First-principles data

| Compound | Theory | Remark | Thermochemical threshold energy at 0 K [eV] |
|---|---|---|---|
| gas-phase dissociative electron attachment e⁻ + TaEtCl → TaCl + C2H5⁻ | CCSD(T)//ωB97X-D3(BJ) | not checked against measurements; a ground state's spin is unsure; spin-contaminated | 3.36 |
| the gas-phase dissociative ionization e⁻ + Zn(NHtBu)2 → Zn(NHtBu)⁺ + NHtBu + 2 e⁻ | r2SCAN-D4//ωB97X-D3(BJ) | not checked against measurements | 10.57 |